First-principles data

r²SCAN+rVV10//rev-vdW-DF2 run on splitting of adsorbed SiH2N(C(CH3)(NCH3))(CH3) into surface-bound SiH2 and N,N'-dimethylacetamidinate fragments on the (0001) face of ruthenium, Me-amd: N,N'-dimethylacetamidinate (remark: the same calculation in rev-vdW-DF2 missed its lab check) finished: intrinsic activation energy of the surface step, from the adsorbed reactant = 0.38 eV
PBE0-D3(BJ) run on gas-phase reaction AsCl2 → AsCl + Cl finished: As-Cl bond length to the leaving ligand in the reactant = 2.158 Å, sum of Wiberg-Mayer bond orders to the leaving ligand = 1.02, compliance-based force constant of the bond that breaks = 240 N/m, QTAIM charge of the leaving ligand in the reactant = -0.47 e, electronic dissociation energy to frozen fragments = 318 kJ mol⁻¹
r²SCAN+rVV10 run on lone rhodium atom on a free-standing one-layer 1T-PtS2 membrane with two S vacancies, one in each face and as near each other as possible, as adsorbed, periodic sheet model with 46 atoms finished: absolute HOMO level on the vacuum scale, atom side = -6.00 eV, absolute LUMO level on the vacuum scale, atom side = -5.23 eV
r²SCAN+rVV10//rev-vdW-DF2 run on the reaction AlH2Cl* → AlH2* + Cl* on Al/Rh-terminated RhAl(110) (remark: this method puts whole depositions too far uphill) finished: reaction energy with each species adsorbed separately = 0.64 eV
HSE06 ΔSCF on r²SCAN+rVV10 geometries run on a-InGaZnO4 (6.9 OH/nm²), surface Zn atom (bonded to 3 O, and to I of the adsorbate; 0.8 Å below the adsorbate-free surface's top heavy atom) beside reacted SiH2I2 (split into SiH2 (on O), I (on Zn) and I (on In)), adsorption density 0.86 nm⁻² (remark: its lab check passed, but had no case like this; one small patch, and a learned potential made the glass; the surface is metastable, as it has a lower form; other products may be lower) finished: binding energy offset of the zinc 2p3/2 photoemission peak from the substrate's own peak = 0.51 eV
CCSD(T)//ωB97X-D3(BJ) run on gaseous HfCpCl, name: chloro(cyclopentadienyl)hafnium (remark: not checked against measurements) finished: E(neutral) − E(anion) at the anion's equilibrium geometry = 0.82 eV
DFT (LDA) run on polar orthorhombic (Pca21) Hf0.5Zr0.5O2 with Ce on 12.5% of the cation sites, stress-free, one quasi-random Hf14Zr14Ce4O64 cell, single domain, axis 1 the long one and 3 along the polarization as counted from fluorite (remark: not checked against measurements) finished: C11 = 386 GPa, C22 = 394 GPa, C33 = 383 GPa, C23 = 145 GPa, C13 = 139 GPa, C12 = 164 GPa
DFT-PBEsol run on scandium-doped wurtzite AlN (8.33% of cation sites), zero stress, single Al44Sc4N48 SQS, monodomain state finished: C11 = 352 GPa, C12 = 140 GPa, C13 = 116 GPa, C33 = 303 GPa, C44 = 106 GPa
transition-state theory on rev-vdW-DF2//r²SCAN+rVV10 run on hydroxylated monoclinic HfO2(-111) with 2.3 terminal and 2.3 bridging OH/nm², reaction O-Hf(NMe2)3* + H2O → O-Hf(NMe2)2(OH)* + HNMe2 (co-reactant's ligand exchange; following O-H* + Hf(NMe2)4 → O-Hf(NMe2)3* + HNMe2; the grafted Hf is bonded to two O of the surface), 1.31 nm² simulation cell (remark: r2SCAN+rVV10 missed its lab check on barriers; the barrier may be largely the molecule's release from another site) finished: base-10 logarithm of the per-site rate (s⁻¹, per free site) of barrier crossing from the gas at 1 Torr and 300 °C = 0.3, base-10 logarithm of the per-site rate (s⁻¹, per free site) of barrier crossing from the gas at 1 Torr and 400 °C = 0.5, log10 k (s⁻¹) for barrier crossing from the adsorbed state, 100 °C = -4.3, log10 k (s⁻¹) for barrier crossing from the adsorbed state, 200 °C = -0.6, log10 k (s⁻¹) for barrier crossing from the adsorbed state, 300 °C = 1.8, log10 k (s⁻¹) for barrier crossing from the adsorbed state, 400 °C = 3.4
transition-state theory on CCSD(T)//PBE0-D3(BJ) with Lindemann falloff run on the gas-phase reaction SiF3CH3 → CH3F + SiF2 (remark: the same calculation in ωB97M-V missed its lab check on main-group rates) finished: log10 of the rate coefficient in s⁻¹ at 300 °C with N2 as bath gas at 100 Pa = -33.5
transition-state theory on HSE06-D3(BJ)//r²SCAN+rVV10 run on model SiOCH: methylated a-SiO2, 2.8 Si-CH3 nm⁻², 1.4 OH nm⁻², reaction HCOOH → O2CH* + H* (by O-H scission, opening one of the surface's Si-O bonds), 10 Pa gas pressure, 1.45 nm² cell (remark: r2SCAN+rVV10 missed its lab check on sticking probabilities; one patch of a glass that a learned potential made; the slab may have a lower form; with estimated vibrations) finished: log10 of the rate constant from the adsorbed state in s⁻¹ at 250 °C = -5.1
B2GP-PLYP-D3(BJ)//ωB97X-D3(BJ) run on ionizing electron–GeF(OH)2 collision producing GeF(OH) + OH⁺ + 2e in the gas phase (remark: not checked against measurements) finished: thermochemical threshold at 0 K = 14.91 eV
LAK on r²SCAN geometries run on Si (Fd-3m) with Bi on 1.56% of the Si sites (7.7×10²⁰ cm⁻³), periodic array of neutral dopants, at the undoped r2SCAN lattice, no spin-orbit coupling (remark: not checked against measurements) finished: Fermi energy measured from the bottom of the conduction band = 0.213 eV
optB88-vdW//r²SCAN+rVV10 run on bare TiN(100), tricarbonyl(1,3-cyclohexadiene)ruthenium adsorbed on a full inhibitor layer of butanal (bound by butanal → C4H7O* + ½ H2; 5.6 per nm²), less one molecule per cell,, 1.78 nm² cell (remark: not checked against measurements; its electronic state is in doubt) finished: adsorption energy for molecular (undissociated) adsorption, negative if favourable = -0.76 eV
r²SCAN+rVV10 run on one Ag adatom on freestanding perfect h-BN monolayer with the in-plane lattice expanded by 6% biaxially, as adsorbed, periodic sheet model with 72 atoms finished: absolute HOMO level on the vacuum scale, atom side = -4.49 eV, absolute LUMO level on the vacuum scale, atom side = -3.26 eV
RPBE run on single Rh adatom on a pseudomorphic Ru monolayer on Rh(111) (remark: not checked against measurements; the added element's arrangement is assumed) finished: lowest hopping diffusion barrier = 0.354 eV
PBEsol ΔSCF on r²SCAN+rVV10 geometries run on bare (010) surface of NiSi (space group Pnma, b < a and b < c), surface Ni atom (bonded to 4 Si, and to N of the adsorbate; 0.4 Å above the adsorbate-free surface's top heavy atom) beside reacted N2O (split into N2 (on Ni) and O (on Si)), adsorption density 0.89 nm⁻² (remark: its lab check passed, but had no case like this; the thin slab distorts; the surface is metastable, as it has a lower form; its calibration, in a metal, may not carry over; other products may be lower) finished: binding energy of the Ni 2p3/2 photoemission line (zero at the Fermi level, calibrated using one measured line) = 853.08 eV
rev-vdW-DF2 run on reaction Ti(N(CH3)2)2Cl* → Ti(N(CH3)2)Cl* + N(CH3)2* on Si-terminated C49-TiSi2(021) (axes a < c < b) (remark: this method puts whole depositions too far uphill) finished: reaction energy with each species adsorbed separately = -0.55 eV
DFT (r2SCAN) run on an extra Ru atom in hydrogenated amorphous silicon carbonitride (SiCN:H) with 39% H, charge -1, mean over cells' lowest sites (remark: the glass is a bond-switching model) finished: net Bader charge of Ru = -0.34 e, total spin magnetic moment = 1 Bohr magnetons
HSE06 ΔSCF on r²SCAN geometries run on amorphous In-Ga-Zn oxide (In:Ga:Zn = 5:1:6), In atom (neighbours O at 2.09, 2.10, 2.13, 2.19 and 2.20 Å; nearest metal In at 3.00 Å), defect-free, quenched sample 1 (remark: not checked against measurements; a learned potential made the glass) finished: indium 3d core-level binding energy minus its mean value in the film without defects = 0.18 eV
scalar-relativistic r²SCAN run on isolated neutral V–Y atom pair, lowest-lying state found, classical elastic scattering, repulsive part of the interaction, vs. relative kinetic energy (remark: not checked against measurements) finished: σm at 100 eV = 3.87 Å², σm at 300 eV = 2.43 Å², σm at 1000 eV = 1.31 Å², σm at 3000 eV = 0.649 Å²
r²SCAN on r²SCAN+rVV10 geometries run on (100) slab in vacuum with 12 cation layers cleaved from bulk rock-salt ZnO (space group Fm-3m), unpassivated (remark: not checked against measurements) finished: γ_surf (mean of both faces) = 0.82 J m-2, E − E_bulk(wurtzite, P63mc) = 280.8 meV per cation, energy of the crystal that it was cut from relative to the bulk wurtzite (P63mc) phase = 203.3 meV per cation, abs(E_vac(top face) − E_vac(bottom face)) = 0.00 eV
scalar-relativistic r²SCAN run on isolated neutral Cd–Bi atom pair, positive sign corresponds to δ+ on Bi, lowest electronic state obtained finished: dipole moment μ at an interatomic distance of 0.4 Å = 0.99 D, dipole moment μ at an interatomic distance of 0.45 Å = 3.52 D, dipole moment μ at an interatomic distance of 0.5 Å = 3.09 D, dipole moment μ at an interatomic distance of 0.6 Å = 1.97 D, dipole moment μ at an interatomic distance of 0.7 Å = 0.73 D, dipole moment μ at an interatomic distance of 0.8 Å = -0.02 D
LC-ωPBE-D3(BJ)/SMD//B3LYP-D4 run on reaction in which the HF2⁻ anion, accompanied by the NH4⁺ cation, splits the Si–O bond of Si(CH3)3–OSiH3 (a cluster model of a low-permittivity organosilicate) in water, 1 M pre-complexed etchant, +3 explicit H2O, direct reaction, no adduct formed (remark: this method missed its lab check; the change with temperature is unreliable) finished: log10 of the pseudo-first-order Eyring rate constant per bond in s⁻¹ at 80 °C and 1 mol/L preassociated etchant = 0.0